Simulation summary

Task: estimate the MS-PBEl result for WN (space group P63mc) (remark: doubtful: it includes the strain energy of another functional's geometry).
Answer: energy relative to the Cm phase 301.7 meV per atom